Crystal & Symmetry & Case & Theory & Remark & Result \\
\hline
FeGe$_{4}$P$_{4}$ & P1, no. 1 & - & DFT (r2SCAN) & signs depend on the cell's orientation & lattice-mediated part of the Pockels coefficient r$_{22}$ 0.53 pm/V; lattice-mediated part of the Pockels coefficient r$_{11}$ 0.35 pm/V; lattice-mediated part of the Pockels coefficient r$_{33}$ 0.21 pm/V; lattice-mediated part of the Pockels coefficient r$_{12}$ 0.39 pm/V; lattice-mediated part of the Pockels coefficient r$_{32}$ 0.44 pm/V; lattice-mediated part of the Pockels coefficient r$_{61}$ 0.21 pm/V \\
wurtzite MgSe & P63mc & at 300 K & r²SCAN+rVV10 & - & phononic part of the thermal conductivity for heat flow along the crystallographic a axis 22 W/m·K; LTC along the b-axis 22 W/m·K; lattice thermal conductivity κ$_{l}$ in the c direction 26 W/m·K \\
Ti$_{3}$Na$_{2}$Cl$_{8}$ & C2/m, no. 12 & - & r²SCAN+U & - & average second-order on-site IFC of Na atoms 28 N/m; average second-order on-site IFC of Ti atoms 123 N/m; average second-order on-site IFC of Cl atoms 68 N/m \\
Nb$_{2}$CuBa$_{3}$O$_{9}$ & C2/m, no. 12 & - & r²SCAN and HSE06 & - & maximum polar-mode LO frequency ω$_{LO}$ 789 cm⁻¹ \\